DFT results

r2SCANh predicts that Si2BP in No. 122 has a net magnetic moment of 0.0 μB per atom.